LDA run on TiPtS₄ [P2/m, #10] (remark: doubtful: it includes the strain energy of another functional's geometry) finished: formation enthalpy = -0.91 eV/atom